DFT results

[r2SCAN meta-GGA] Sc3RuAg2 (space group #123): calculated energy band gap = 0.00 eV